Computed values

When a neutral Mn vacancy in B2 MnZn (Pm-3m) (32-atom cell, Zn-rich) is calculated with GGA-PBE, the defect formation energy is 0.5 eV. We ran PW91 on a neutral In vacancy (site 2 of 2) in InGaAlN3 (P3m1) (36-atom cell, from the pure elements) (remark: doubtful: it includes the strain energy of another functional's geometry) and found that its defect formation energy is 5.2 eV.